HSE06 predicts that a (110) thin film of SnPb3Se4 (thickness ≈ 12 Å, indexed as {100} in the underlying cubic cell, Zn substituted for the outermost Sn) has a calculated energy band gap of 1.06 eV.

HSE06 gives the PdZr2Si2(100) surface in Immm, #71 (3.8-Å-thick slab) (remark: doubtful: it includes the strain energy of another functional's geometry) a surface formation energy of 2.20 J/m2.